DFT results

Within rev-vdW-DF2, hafnium zirconium selenide (HfZr2Se6) [#162] (P-31m site ordering, fraction of unlike pairs = 33%) is found to have a cell volume per atom of 25.2 A^3/atom. Within HSE06+D3(BJ), C26H8Cl2F14N2O4 [P-1] is found to have an enthalpy of formation of -0.72 eV atom⁻¹. Within SevenNet-0 (machine-learned potential), the Co-Cu-In compound Co3CuIn2 [#156] is found to have a G_VRH of 36.23 GPa, a Young's modulus (Voigt–Reuss–Hill average) of 100.3 GPa, an elastic stiffness coefficient c11 of 212.1 GPa, an elastic stiffness coefficient c12 of 161.5 GPa, an elastic stiffness coefficient c13 of 92.04 GPa and an elastic stiffness coefficient c33 of 198.0 GPa. Zn2GeO4 [#148] (-3% strain along the [0001] axis, no transverse cell relaxation) was studied in PBEsol, where its lowest optical phonon frequency at Γ (imaginary shown as negative) equals 58.13 cm-1. the Ni-Ag-Al compound Ni2AgAl4 [#107] was studied in PET-OMat-S (machine-learned potential), where its enthalpy of formation equals -0.29 eV atom⁻¹. AuTePSe [R3m] was studied in r2SCAN, where its density equals 6.724 g/cm3, its average nearest-neighbor distance equals 2.546 angstrom, its length of lattice vector a equals 4.475 angstrom, its lattice parameter c equals 18.56 angstrom and its Au-site bond length averaged over the 4 nearest neighbours equals 2.667 angstrom. LaSiO [#12] was studied in PBEsol, where its cell volume per atom equals 19.7 A^3/atom. Co3Ni5Si4 [P3m1] was studied in r2SCAN, where its mean density of states in a window of roughly ±0.4 eV centred on EF equals 0.530 states/eV per atom, its spin polarisation in the vicinity of the Fermi level equals -18.91 % and its highest spin magnetic moment among all atomic sites equals 1.285 μB. Within RS-DDH, KTlMnSnI6 [#146] (in the TlAgMnSnI6 lattice) is found to have a calculated energy gap of 2.23 eV. Within PBEsol, InAl3BN5 [#8] is found to have a cell volume per atom of 10.3 A^3/atom. Within HSE06, aluminum niobium carbide (Al4NbC5) [#87] (in the Hf4NbC5 lattice) is found to have a calculated energy gap of 0.00 eV. vanadium titanium carbide (V4TiC5) [#166] (ε_biax = +2% in the (0001) plane) was studied in PET-OMAD-S (machine-learned potential), where its energy relative to the unstrained structure equals 11.00 meV/atom and its avg. in-plane stress (+ = tension) equals 9.759 GPa. Within HSE06, Ga2SiO5 [#62] is found to have a calculated smallest valence-to-conduction band gap at the same k-point of 5.498 eV. the Zr-Fe-Cd compound Zr6FeCd5 [#71] (under 4 GPa pressure) was studied in PBEsol, where its mean density of states in a window of roughly ±0.4 eV centred on EF equals 0.759 states/eV per atom. Sc8BiSbTe6 [#42] was studied in HSE06, where its calculated energy gap equals 0.00 eV. Within LDA, the Ta-V compound Ta7V [#47] is found to have a mean density of states in a window of roughly ±0.2 eV centred on EF of 1.432 states/eV per atom.